[r²SCAN molecular dynamics] amorphous InGaZnO4 after 0.9 per nm² O-to-2 Cl replacements on the bare surface, recoil ejection of ZnCl from the surface, collective outward surface-normal recoil of 12.04 eV on ZnCl with its co-shared ligands, 2 Zn-O, 1 Zn-Cl and 1 Cl-Zn substrate bonds, Zn 1.37 Å below the highest atom, 1.16 nm² cell, 0 K, one trajectory (remark: a learned potential made the glass): normal kinetic energy of ZnCl at 10.55 fs = 11.34 eV, normal kinetic energy of ZnCl at 22.09 fs = 10.21 eV, normal kinetic energy of ZnCl at 34.09 fs = 8.95 eV, normal kinetic energy of ZnCl at 47.01 fs = 7.60 eV, normal kinetic energy of ZnCl at 61.13 fs = 6.18 eV, normal kinetic energy of ZnCl at 75.32 fs = 4.90 eV